DFT results

compound & space group & system & functional & result \\
\hline
Mn7Co & Im-3m & - & r2SCAN & average volume per atom 13.9 Å³/atom \\
Dy2Ni3B6 & Cmmm & - & r2SCAN & formation energy per atom -0.62 eV atom⁻¹ \\
F8 Si1 V1 & Pmna & - & r²SCAN+U+rVV10 & bulk modulus 31 GPa \\
Ag3 Fe1 Mn2(001) & P4/nmm & - & r2SCAN & E$_{surf}$ 0.96 J m-2 \\
Co1 P4 Pt1 & P2$_{1}$/c & - & r2SCAN & formation energy per atom -0.54 eV atom⁻¹ \\
S6 Sn4 Ti1 & Cc & - & r²SCAN+rVV10 & average volume per atom 27.0 Å³/atom \\
C6 Hf5 Ta1 & C2/m & - & anisotropic Eliashberg theory in r²SCAN & anisotropic Migdal–Eliashberg critical temperature T$_{c}$ calculated with r²SCAN 0.0 K \\
MgPdSn & R-3m & (0001) surface, another cut & r2SCAN & E$_{surf}$ 0.95 J m-2 \\
Ti16O31 & Amm2 & - & r²SCAN+U & average volume per atom 10.8 Å³/atom \\
Co1 Hf1 Sn1 & P-62m & - & r2SCAN & crystallographic density D$_{x}$ 11.44 g/cm^3; energy above the convex hull of competing phases 13 meV/atom; cohesive energy per atom 5.16 eV atom⁻¹; DOS at E$_{F}$ 0.21 per eV per atom \\
Mg1 Na1 Sb1 & P4/nmm & temperature: 900, bands: hse06, doping: 19 & Boltzmann transport with scattering in proportion to the density of states (r²SCAN's bands fitted to HSE06's, with spin-orbit coupling) & thermopower at n = 10¹⁹ cm⁻³ and T = 900 K with a scattering rate proportional to the density of states -397 uV/K; Seebeck coefficient at 900 K and a hole concentration of 10¹⁹ cm⁻³ (scattering rate proportional to the DOS) 351 uV/K \\
A15 Ta3Ge & Pm-3n & (110) surface & r2SCAN & electron work function 4.40 eV \\
Cu1 O4 Sc1 Zn2 & P-3m1 & temperature: 300 & Boltzmann equation in r²SCAN & average lattice thermal conductivity at 300 K from the Boltzmann transport equation with r2SCAN 17.56 W m-1 K-1; lattice thermal conductivity along the least conductive direction at 300 K (r2SCAN) 13.1 W m-1 K-1; maximum-to-minimum directional phonon thermal conductivity ratio at 300 K from the r²SCAN functional 1.5; mean relative phonon linewidth at 300 K (r2SCAN) 1.1 %; off-diagonal fraction κ$_{OD}$/κ$_{L}$ at 300 K (BTE, r2SCAN) 1.40 % \\
magnesium bismuthide & I-42d & temperature: 600, bands: hse06, carriers: holes, doping: 19 & AMSET without the carriers' screening of phonons (r²SCAN's bands fitted to HSE06's, with spin-orbit coupling) & hole mobility at 600 K (AMSET) 46 cm2/V·s; hole mobility μ$_{h}$ at 600 K along the second-highest-mobility axis (AMSET) 44 cm2/V·s; polar optical phonon (POP) fraction of intrinsic hole scattering at 600 K 93 %; polar optical phonon scattering rate of holes in the pure crystal at 600 K 80.8 per ps; AMSET carrier mobility at a p-type doping level of 10¹⁹ cm⁻³ and T = 600 K 39 cm2/V·s; hole conductivity σ$_{p}$ from AMSET (10¹⁹ holes/cm³, 600 K) 63 S/cm \\
Cd1 N6 Zr4 & C2/m & gap: HSE06, wavelength: 248, period: 100, width: 30, height: 150 & PBEsol with the gap of HSE06, with independent particles & film RI at 248 nm 3.03; film k at 248 nm 1.84 \\
Mg3ZnO4 & Pm-3m & temperature: 300 & Boltzmann equation in PET-MAD, on a structure that the potential relaxed and DFT didn't & relative weight of the Wigner coherence term in κ$_{lat}$ at 300 K (BTE with an ML interatomic potential) 3.44 %; fractional four-phonon scattering rate Γ$_{4}$/Γ$_{tot}$ of heat-carrying phonons at 300 K from the Boltzmann transport equation (BTE) using an ML interatomic potential 6.8 %; MLIP-BTE mean free path Λ$_{50}$ at 50% thermal conductivity accumulation at 300 K 66.8 nm; a-axis lattice thermal conductivity at 300 K (BTE, machine-learned potential) 19.36 W m-1 K-1; bb component of the lattice thermal conductivity tensor at 300 K (BTE with MLIP force constants) 19.36 W m-1 K-1; c-axis lattice thermal conductivity at 300 K from the Boltzmann transport equation with a machine-learned potential 19.36 W m-1 K-1 \\